Simulation summary

Task: estimate the DFT (PBEsol) result for FeCo2Ni4 (space group R3m).
Answer: density of states within about 0.2 eV of the Fermi level 1.068 states/eV per atom, spin polarisation near the Fermi level -65.64 % and largest spin moment on one atom 2.443 μB